{"compound": "diamond-cubic germanium", "space_group": "#227", "system": "substitutional C dopant paired with a substitutional Bi dopant, at the measured lattice, charge 0, spin 1/2, about C3v symmetry, nucleus: Ge with 4 Ge at 2.45 Å, 8.37 Å from the atom with the most spin, mean of 3 alike", "method": "HSE06", "remark": "the isotropic part lacks core polarization", "smallest-magnitude principal value of the ⁷³Ge hyperfine tensor [MHz]": -10.4, "⁷³Ge principal hyperfine coupling constant of intermediate magnitude [MHz]": -10.6, "germanium-73 hyperfine interaction along the principal axis of strongest coupling [MHz]": -12.4}
{"compound": "zinc blende SiGe", "system": "Co interstitial, an ordered alloy, charge 0, spin 3/2, about Td symmetry, nucleus: Ge with 4 Si at 2.40 to 2.43 Å and 1 Co at 2.80 Å, 2.8 Å from the atom with the most spin, mean of 6 alike", "method": "HSE06", "remark": "the isotropic part lacks core polarization", "smallest-magnitude principal value of the ⁷³Ge hyperfine tensor [MHz]": -6.35, "⁷³Ge principal hyperfine coupling constant of intermediate magnitude [MHz]": -6.61, "germanium-73 hyperfine interaction along the principal axis of strongest coupling [MHz]": -6.71}